Calculated properties

The etch step (*Si)(*SiH)SiF2 + F2(g) → (*Si)SiF3 + *SiHF (F2 breaking the Si-Si chain bond; once the site has reacted with 1 HF) on Si(110):H (1 H per top Si) (1.25 nm² cell) was studied in rev-vdW-DF2//r2SCAN+rVV10 (remark: not checked against measurements; the molecule's second half may instead land elsewhere or escape), where its E(product) − E(separated reactants) equals -7.11 eV.

An O atom (bonded to 3 In and 1 Zn; 3.24 Å from the defect) at an O vacancy holding two H (charge +2; as one H on metal and a hydroxyl; the missing O was bonded to 4 In; nearest metals In at 2.1 Å, In at 2.3 Å, In at 2.3 Å, In at 2.7 Å and Zn at 3.7 Å) in indium zinc oxide (amorphous, 2 In per 1 Zn) was studied in r2SCAN meta-GGA (remark: such values missed their lab check; a learned potential made the glass), where its nuclear quadrupole coupling constant C_Q of ¹⁷O equals -1.97 MHz and its electric-field-gradient (EFG) asymmetry η equals 0.89.

Within HSE06 hybrid DFT, Br_F in α-AlF₃ in No. 167 is found to have a lowest stable defect charge state of 0.00 e.

Within DFT (PBEsol), Hf₀.₅Zr₀.₅O₂ (polar orthorhombic, No. 29) doped with Sc on 6.25% of cation sites and Cl on 3.12% of anion sites (stress-free, one quasi-random Hf15Zr15Sc2O62Cl2 cell) is found to have an εr^S (static, mean) of 24.9, a κ along the long axis a (static, fixed strain) of 22.0, a static dielectric constant along b at fixed strain of 26.6 and a static dielectric constant along the polar c axis at fixed strain of 26.1.

gaseous NbF4(NEtMe) (name: (ethylmethylamido)tetrafluoroniobium) was studied in G0W0@ωB97X-D3(BJ)//ωB97X-D3(BJ) (remark: not checked against measurements), where its binding energy of occupied level 19 counted down from the HOMO, degenerate levels counted once equals 20.4 eV, its binding energy of occupied level 20 counted down from the HOMO, degenerate levels counted once equals 22.8 eV, its binding energy of occupied level 21 counted down from the HOMO, degenerate levels counted once equals 25.0 eV, its binding energy of occupied level 22 counted down from the HOMO, degenerate levels counted once equals 28.6 eV, its binding energy of occupied level 23 counted down from the HOMO, degenerate levels counted once equals 35.0 eV and its binding energy of occupied level 24 counted down from the HOMO, degenerate levels counted once equals 35.9 eV.

Within DD-r2SCAN + one-dimensional multiphonon theory with HSE06 coupling, As on Zr's site in monoclinic ZrO2 in P21/c (net spin 1 μB at charge 0 and 0 μB at charge -1) (remark: one charge is never the lowest (negative U); the host also self-traps holes; other routes probably dominate; such values missed their lab check badly, and real capture can be far faster) is found to have a direct MPE hole capture cross section at 300 K (initial charge -1) of 6.4e-18 cm².

Within HISS, the oxygen vacancy with an added hydrogen atom near the interface of monoclinic HfO₂(001) deposited on amorphous SiO₂ (0.8 Å into the monoclinic HfO2 from interface 2) (remark: one site in one model; shallow levels aren't counted; the passivant doesn't stay bonded at the defect; includes a wider rearrangement of the stack; its depth differs with its charge) is found to have a favoured charge state with the Fermi level at the valence band edge of monoclinic HfO₂ of 3 e and a stable q for EF = CBM of monoclinic HfO₂ of -1 e.

Within rev-vdW-DF2 on r2SCAN+rVV10 geometries, the reaction Ta-N + CH3OH → Ta-OCH3 + H-N of one molecule with one Ta-N bond in Ta₃N₅ in non-crystalline form (at the bond with the lowest transition state found) (remark: barely checked against measurements; a learned potential made the glass; probably about 0.2 eV too low, to judge by coupled cluster on molecules; the search is unsure in glasses with a metal; the molecule may have easier ways to react; the attacked bond doesn't fully break; includes the molecule's move from another atom, where it may react more easily) is found to have an activation barrier ΔE‡ referenced to the molecule's most stable precursor state at the bond of 0.57 eV.

The reaction Hf-O + H2 → Hf-H + H-O of one molecule with one Hf-O bond in Hf₂Si₂O₅N₂ in non-crystalline form (at one 1.96 Å bond picked for a low transition state, with the attacked Hf bonded to 4 O and 2 N, and the leaving O to 1 Si and 1 Hf at an angle of 131° to the bond, in the product) was studied in r2SCAN+rVV10 (remark: a learned potential made the glass; other bonds change too; the attacked bond doesn't fully break), where its Bader atomic charge Q of the attacked hafnium centre equals 2.50 e, its Bader charge on the leaving O atom equals -1.47 e, its AIM charge on the attacking hydrogen atom from the reactant molecule equals -0.56 e and its QTAIM charge of the transferred H atom equals 0.66 e.

WF₆/InAs(110), clean surface (coverage 0.64 per nm², intact) was studied in HSE06-D3//r2SCAN+rVV10 (remark: the same calculation in r2SCAN+rVV10 missed its lab check), where its ΔE_ads (negative means binding) equals -0.68 eV.

Within rev-vdW-DF2, atomic H on Si-terminated Mo₃Si(110) with 17.7 Si per nm² preadsorbed (1.35 nm² cell) (remark: the surface itself rearranges; the layer rearranges into a lower form than its reference; the search may have missed a lower arrangement of the layer) is found to have an adsorbate net charge from Bader charge analysis of -0.60 e, a work function change upon adsorption, ΔΦ of 0.02 eV and an ω_max of the adsorbate (harmonic) of 1953 cm^-1.

An ordered monolayer of the amine C8H19N (R-NH2 → RNH2*, R = octyl) on adsorbate-free α-Al₂O₃(1-102) (2.74 molecules per nm², 2 per cell) was studied in optB88-vdW on rev-vdW-DF2 geometries (remark: this kind of calculation missed its lab check; such changes were mostly too negative), where its coating-induced work function change Δφ from the vacuum level shift under flat-band conditions equals -1.71 eV.

the formation of [VO(C₆H₆O₇)(OH)(H₂O)] and H₂O from [VO(OH)₃] and C₆H₈O₇ in aqueous solution (ligand, in any protonation state: citrate) was studied in r2SCAN-D4/SMD//B3LYP-D4 with 12 explicit outer waters (remark: not checked against measurements, and ωB97M-V/SMD's mean absolute error on binding constants is 2.5 log units), where its log10(Keq) at T = 25 °C equals 4.0.

The recoil ejection of SiHCl from the surface of HCl-modified H:Si₀.₅Ge₀.₅(100)-(2×1) (3.3 added HCl/nm², originally one H per dimer atom) (kick along the outward normal to the group SiHCl as a whole, which has 2 Si-Ge bonds to the surface and whose Si lies 3.49 Å below the highest atom, 1.22 nm² cell at 0 K, one trajectory after a recoil of 5.953 eV) was studied in r2SCAN molecular dynamics, where its peak restoring force on the SiHCl group equals 3.98 eV/Å, its vertical displacement of SiHCl at maximum force equals 1.02 angstrom, its off-normal angle of the SiHCl trajectory as it gets clear of the surface equals 25 degrees, its E_trans,∥(SiHCl) on clearing the surface equals 0.07 eV, its rotational and vibrational kinetic energy of SiHCl on leaving the surface equals 0.39 eV and its kinetic energy of the substrate when the SiHCl group clears the surface equals 1.21 eV.

Within PBEsol on r2SCAN+rVV10 geometries, a freestanding (101)-oriented tetragonal ZrO₂ (P42/nmc) thin film with a thickness of 6 cation layers (indexed on a 3.6 × 3.6 × 5.2 Å cell, bare, doped with 1 La for Zr and 1 F for O per 45 Å² cell, dopants in the second cation layer) (remark: not checked against measurements) is found to have an E_sol(La), hexagonal La₂O₃ and HF consumed, monoclinic ZrO₂ and H₂O released of -1.118 eV per La and a Δ(E_vac,near − E_vac,far) on doping (faces near to and far from the dopants) of 0.25 eV.

Within TASK on r2SCAN geometries, Ge (Fd-3m) with Mg on 1.56% of the Ge sites (6.8×10²⁰ cm⁻³) (periodic array of neutral dopants, at the undoped r2SCAN lattice, no spin-orbit coupling, conduction band edge taken at L) (remark: the same calculation in HSE06 missed its lab check) is found to have a Burstein–Moss shift ΔEBM (undoped host, rigid bands, same hole concentration) of 0.974 eV, an optical hole mass with EF shifted rigidly in the undoped host bands to give the same hole count of 0.297 m0 and an unscreened free-carrier plasma energy from rigid emptying of the undoped host's valence bands to the same hole concentration of 2.52 eV.

Within r2SCAN with half a core hole, an O atom (neighbours Zn at 1.91 Å (which has 4 O), Zn at 1.96 Å (3 O), Zn at 2.00 Å (4 O), Zn at 2.14 Å (4 O); 2.91 Å from the defect) at an O vacancy (charge +2; the missing O was bonded to 3 Zn; nearest metals Zn at 1.8 Å, Zn at 1.9 Å, Ga at 3.0 Å, Ga at 3.1 Å and Ga at 3.2 Å) in gallium zinc oxide (amorphous, 1 Ga per 2 Zn) (1 eV broadening, energy scale calibrated to ZnO's measured peak) (remark: not checked against measurements; a learned potential made the glass; includes a lasting rearrangement of the glass) is found to have an O K-edge XAS peak cross-section (1st of 3 peaks) of 1.46 Mb, a cross section at the 2nd of 3 maxima in the O K-edge NEXAFS of 0.70 Mb and an O K-edge NEXAFS cross section at the 3rd of 3 maxima of 0.64 Mb.

Within r2SCAN meta-GGA, an O atom (bonded to 2 In and 1 Ga; to 3 In and 1 Ga without the defect; 2.85 Å from the defect) at an O vacancy (charge +2; the missing O was bonded to 1 In, 1 Ga and 1 Zn; nearest metals In at 2.2 Å, Ga at 2.5 Å, Zn at 2.7 Å, Zn at 2.7 Å and In at 3.5 Å) in amorphous phase of In-Ga-Zn-O with 3:2:1 cation stoichiometry (remark: not checked against measurements; a learned potential made the glass; without the cell's charged background, about 0.2 eV higher per unit of positive charge; with the core hole its sign may differ) is found to have an initial-state contribution to the O 1s binding energy shift from the average over O atoms in the defect-free film of 0.37 eV and an O 1s binding energy shift in the initial-state approximation, relative to the same atom without the defect of 0.33 eV.

One impact of a neutral 25 eV Ar atom on α-cristobalite SiO2(101) with 2.4 OSiMe3 and 2.4 OH per nm² (incident along the normal, aimed at a point 0.1 Å from the highest Si atom, on a line that passes 0.87 Å from H 2.2 Å above the top and 1.28 Å from C 1.2 Å above the top, slab at 0 K) was studied in RPBE on r2SCAN geometries (remark: not checked against measurements; a longer run might end differently; one trajectory, not a mean), where its reaction energy for initial slab + free projectile → relaxed slab + outgoing species at rest equals 3.53 eV.

Within LAK on r2SCAN geometries, rhombohedral InGaZnO₄ (R3m) with Te substituting for 11.1% of the In (1.4×10²¹ dopants per cm³) (crystal with Ga and Zn in separate layers, periodic array of neutral dopants, at the undoped r2SCAN lattice, site symmetry m, no spin-orbit coupling) (remark: the same calculation in HSE06 missed its lab check; another form is close in energy, and other methods may prefer it) is found to have a Fermi energy measured from the top of the valence band of 3.281 eV, an optical band gap widening of 1.314 eV, an optical (conductivity) effective mass of electrons of 0.515 m0 and a bare plasma frequency ωp of 1.91 eV.

Mg on Ga's site next to Zn on Ga's site in wurtzite GaN in P63mc (charge -1, spin 1/2, about C1 symmetry, nucleus: Zn with 4 N at 1.99 to 2.06 Å, part of the defect, 2.06 Å from the atom with the most spin) was studied in DD-PBE0 on HSE06 geometries (remark: the isotropic part lacks core polarization), where its ⁶⁷Zn Fermi contact parameter a equals -42.2 MHz and its ⁶⁷Zn anisotropic hyperfine constant b (A∥ = a + 2b) equals 7.11 MHz.

The recoil ejection of CuN from the surface of surface obtained by adding 6.1 N atoms per nm² to bare Cu(111) (kick along the outward normal to the group CuN as a whole with ligands that it shared with its neighbours, which has 5 Cu-Cu, 1 Cu-N and 3 N-Cu bonds to the surface and whose Cu is outermost, 0.66 nm² cell at 0 K) was studied in PBEsol on r2SCAN geometries (remark: the same calculation in r2SCAN missed its lab check on differences between elements' cohesive energies), where its single-point removal energy of neutral CuN with no geometry optimization equals 7.80 eV.

Within r2SCAN+rVV10, the short-circuited Au(111)/Pca2_1-Hf₀.₅Zr₀.₅O₂(001)/Au(111) heterostructure (8 cation planes thick, ordered alloy, fcc Au strained to fit the film, abrupt single-domain model, polarization counted from cubic fluorite, polarized from bottom to top, with one O moved from the film's outermost layer into the electrode at the bottom interface, one per 79 Å², neutral cell, planes counted from the interface that the polarization points away from) (remark: not checked against measurements; an electrode reconstructed) is found to have a layer-resolved density of states at EF for cation layer 1 of 0.012 per eV per cation, a layer-resolved density of states at EF for cation layer 2 of 0.00084 per eV per cation, a layer-resolved density of states at EF for cation layer 3 of 8e-05 per eV per cation, a layer-resolved density of states at EF for cation layer 4 of 8.4e-06 per eV per cation, a layer-resolved density of states at EF for cation layer 5 of 3.7e-05 per eV per cation and a layer-resolved density of states at EF for cation layer 6 of 0.00038 per eV per cation.

Within r2SCAN meta-GGA, an extra C atom in amorphous TiN (in one cell, at the most stable site, with nearby atoms Ti 2.10, Ti 2.12, Ti 2.13, Ti 2.15, Ti 2.20, Ti 2.28 Å away) (remark: a most stable site has a host atom moved to another place, and a lower one may have been missed; a learned potential made the glass) is found to have a Bader effective charge of C of -2.06 e, a rough estimate of the partial volume of carbon of 7.5 Å^3 and a max. displacement u_max of the host atoms (reached by N) of 2.69 angstrom.

The band of the symmetric C-H stretch of CH3 bonded to Si (3 modes per cell) at the reacting site after the step N-H* + SiMe3(NMe2) → N-SiMe3* + HNMe2 on (10-10) surface of β-Si₃N₄ bearing 4.5 NH₂ and 4.5 NH per square nanometer (1.3 nm² cell) was studied in DFT (PBEsol) (remark: not checked against measurements; the product may have lower forms; rough, from few k-points), where its per-cell infrared absorption intensity summed over x and y in the surface plane equals 13 km/mol.

The band of the symmetric Si-C stretch of CH3 bonded to Si (one mode per cell) at the reacting site after the step S-H* + SiMe3(NMe2) → S-SiMe3* + HNMe2 on fully passivated Ge(100)-2×1 with one SH on each dimer atom along one side of the row and one H on each along the other (1.3 nm² cell) was studied in rev-vdW-DF2 (remark: the product may have lower forms), where its ν̃_harm equals 611 cm^-1.

Zr on Ga's site in ZnInGaO4 in R3m (ordered model, charge +1, no free-carrier scattering, 1e20 defects/cm³) was studied in PBEsol (partly with r2SCAN force constants) + T-matrix and Boltzmann transport (remark: the same calculation in r2SCAN missed its lab check on dopants that give free carriers; the defect's scattering is probably a little low; the real, disordered material conducts heat much less well), where its c-axis lattice thermal conductivity κL at 300 K equals 16.2 W m⁻¹ K⁻¹.

Within r2SCAN meta-GGA, O interstitial in an Ru(0001)/amorphous Al₂O₃/Ru(0001) stack (3.6 Å from the electrode's outer plane at interface 1, in the amorphous Al2O3, 10.5×10¹³ per cm²) (remark: one site in one model; the defect moves or rebonds away from this site; includes a wider rearrangement of the stack; only one void was searched; not checked against measurements) is found to have a formation energy with EF at the electrode Fermi level, relative to O₂ molecules of -3.12 eV.

Within r2SCAN meta-GGA, a Zn atom (bonded to 4 O at 1.90 to 2.01 Å) in amorphous Ga-Zn oxide (Ga:Zn = 1:1) (defect-free, quenched sample 7) (remark: such values missed their lab check; a learned potential made the glass) is found to have a nuclear quadrupole coupling constant C_Q of ⁶⁷Zn of 21.9 MHz and an electric-field-gradient (EFG) asymmetry η of 0.56.

amorphous Ta₅₀C₂₅N₂₅ with one added Ge atom (relaxed from the largest voids, mean over sites) was studied in PBEsol on r2SCAN geometries (remark: not checked against measurements; a learned potential made the glass; the glass settled further at some sites), where its dissolution energy relative to bulk Ge equals 0.68 eV.

the ligand-exchange pathway from GaF₃ + SiH₂I₂ to GaF₂I + SiH₂FI in the gas phase was studied in ωB97X-D3(BJ), where its activation entropy ΔS‡ at 298 K and 1 bar for the singlet pathway from isolated reactants equals -163.8 J/(mol K) and its zero-point energy correction to the activation enthalpy from separated reactants (singlet pathway) equals 3.5 kJ mol⁻¹.

Within r2SCAN+rVV10, an unsupported 8-cation-layer (101) slab cleaved from ferroelectric o-Hf₀.₅Zr₀.₅O₂ (Pca21) (polar axis c, Hf and Zr in alternate planes, 1×2 cell, with 1 × (O²⁻ added on the positive face and O²⁻ taken off on the negative face) per 74 Å² cell) (remark: the same calculation in HSE06 missed its lab check; the k-mesh can miss a band edge) is found to have a bulk-referenced ionization potential of the positively polarized surface of 7.08 eV and an ionisation energy from the bulk band edge (polarisation's negative face) of 6.39 eV.